## PtAu2 (space group P-3m1)
HSE12 results
computed band-gap energy: 0.00 eV

## Ga<sub>3</sub>BP<sub>4</sub> (space group P-4m2), (001)-plane biaxial strain: +2.25%
GW (G0W0@HSE06) results
computed band-gap energy: 1.63 eV

## Ti3Ir2CuGa2Al (space group Amm2)
optB88-vdW results
electronic DOS in a window of about ±0.2 eV centered on the Fermi energy: 0.458 states/eV per atom

## Co<sub>2</sub>ReTi<sub>3</sub> (space group P4/mmm)
r2SCAN+rVV10 results
electronic DOS in a window of about ±0.2 eV centered on the Fermi energy: 0.682 states/eV per atom

## Nb<sub>2</sub>TaAsSb<sub>2</sub> (space group Imm2)
r²SCAN results
remark: without LO-TO splitting
maximum zone-center phonon frequency (no LO-TO splitting): 246 1/cm

## Al<sub>3</sub>PAs<sub>2</sub> (space group Imm2), (001)-plane biaxial strain: -3%
r²SCAN results
lowest zone-center optical phonon frequency (negative if imaginary): 97.98 1/cm
mean κ<sub>lat</sub> (T = 300 K): 58.29 W/m·K
lattice thermal conductivity (κ<sub>xx</sub> + κ<sub>yy</sub> + κ<sub>zz</sub>)/3 at 300 K with one isotope per element: 58.29 W/m·K

## GaB<sub>4</sub>As<sub>3</sub>PSb (space group P1)
r²SCAN results
static ε<sub>r</sub>: 10.9

## AgNi<sub>3</sub>Ru<sub>2</sub> (space group P4/mmm), in the unit cell of Fe<sub>2</sub>Ni<sub>3</sub>Ag
WC results
computed band-gap energy: 0.00 eV

## In<sub>4</sub>Se<sub>3</sub> (tetraindium triselenide) (space group R-3m)
GGA-PBEsol results
B<sub>0</sub>: 44 GPa

## CaMg<sub>3</sub> (space group I4/mmm)
r2SCAN+SOC results
computed band-gap energy: 0.00 eV

## Ni2PtAu9 (space group C2/m)
GGA-PBEsol results
remark: doubtful
spin polarization ratio near the Fermi energy: -14.29 %
largest single-site spin moment (m<sub>max</sub>): 0.193 Bohr magnetons

## Mg2La4TlGaN2 (space group I4/mmm)
PET-OMat-S (machine-learned potential) results
B<sub>0</sub>: 64 GPa

## 2H-WSe2 (space group P63/mmc)
PBEsol on HSE06 bands+SOC results
300 K hole mobility in the direction normal to the strained plane: 326.2 cm²/Vs
measured: hole mobility 200 cm²/(V s) (single crystal, 1e+17 carriers per cm³, p-type, as-grown)

## ZrHfCN (space group Pmn2<sub>1</sub>)
GGA-PBEsol results
bulk resistivity at room temperature: 19.5 uOhm cm

## ScSbO<sub>4</sub> (space group Cmmm), in the unit cell of ScBiO<sub>4</sub>
r²SCAN results
lowest zone-center optical phonon frequency (negative if imaginary): 163.8 1/cm

## HgLi<sub>2</sub>SiSSe<sub>3</sub> (space group Cm)
DD-RSH-CAM results
computed band-gap energy: 2.70 eV

## AlPdO<sub>2</sub> (space group R-3m)
GGA-PBEsol results
bulk resistivity at room temperature: 3.4 uOhm cm

## AlGaHf<sub>2</sub> (space group Fm-3m)
HSE results
formation energy: -0.21 eV per atom

## Al<sub>3</sub>GaZn<sub>2</sub>O<sub>8</sub> (space group R-3m), (0001)-plane biaxial strain: -1.2%
LDA results
computed smallest valence-to-conduction band gap at the same k-point: 3.648 eV

## Sc3AlSi2 (space group Immm), +1.12% shear strain between [100] and [010]
r²SCAN results
remark: without LO-TO splitting
maximum zone-center phonon frequency (no LO-TO splitting): 376 1/cm

## CaIrCuZn (space group R3m)
GGA-PBEsol results
computed band-gap energy: 0.00 eV

## Ga<sub>5</sub>N<sub>3</sub>PAs (space group Imm2)
r²SCAN results
crystallographic density D<sub>x</sub>: 5.559 g cm⁻³
average nearest-neighbor distance: 2.103 Å
a-axis lattice constant: 3.513 Å
lattice constant b: 3.514 Å
lattice constant c: 24.03 Å
first-shell ⟨d⟩ at the Ga site: 2.114 Å

## AlGaAu<sub>2</sub>Zr<sub>2</sub> (space group P-6m2)
MACE-MPA-0 (machine-learned potential) results
remark: without LO-TO splitting
maximum zone-center phonon frequency (no LO-TO splitting): 305 1/cm

## NiMo<sub>3</sub> (space group Pm-3n)
SOGGA results
mean atomic volume: 14.0 Å³ per atom